Computed values

Task: estimate the one-shot HSE06 on r2SCAN+rVV10 orbitals and geometries result for a free-standing (001) film of 6 cation layers cut from monoclinic (P21/c) HfO2 (2×1 cell, bare, doped with 1 Ca for Hf and 1 O vacancy per 53 Å² cell, dopants in the second cation layer) (remark: the same calculation in r2SCAN+rVV10 missed its lab check; includes a lasting rearrangement of the host; includes a move of the O vacancy to the surface).
Answer: Ca segregation energy relative to the film centre, negative when favourable -0.823 eV per Ca